Formula	Method	Remark	Result
AlAs (110) on top of MgTe2 (110)	r2SCAN+rVV10	-	interfacial work of separation 0.804 J/m²; shortest interatomic distance across the interface 2.71 angstrom; interface dipole 0.159 eV
SrMg2Sb2 (0001)/BaSiO3 (001) stack	r2SCAN+rVV10 with HSE06 band edges	-	Ev(film) - Ev(substrate) 4.17 eV; Ec(film) - Ec(substrate) -0.990 eV
tetragonal BaTiO3 (110) on top of SiO2 (100) (P41212)	r2SCAN+rVV10	-	shortest interatomic distance across the interface 1.61 angstrom
β-(Al0.625Ga0.375)2O3/β-Ga2O3, coherently strained to (010)-oriented β-AlIn0.25Ga0.75O3	a dielectric-dependent hybrid + spin-orbit coupling	-	Ec(second layer) - Ec(first layer) -1.28 eV; theoretical Eg(first layer) 6.47 eV; theoretical Eg(second layer) 5.11 eV
SiO2 with a CdHf overlayer	r2SCAN with HSE06 band edges	a learned potential made the glass; doubtful	Schottky barrier Φp 5.56 eV
SrSn0.75Ge0.25O3/PbTiO3 on K0.5Ag0.5Ta0.75Sb0.25O3(001)	a dielectric-dependent hybrid + spin-orbit coupling	this method failed a lab check: barrier for electrons	Ec(second layer) - Ec(first layer) -0.00582 eV
Sm on top of CdSe (000-1)	DFT-r2SCAN	-	interfacial energy γ -2.67 J/m²
CrN (100) on top of Te (10-10)	r2SCAN+rVV10	-	interfacial work of separation 0.695 J/m²; shortest interatomic distance across the interface 2.52 angstrom; interface dipole -0.254 eV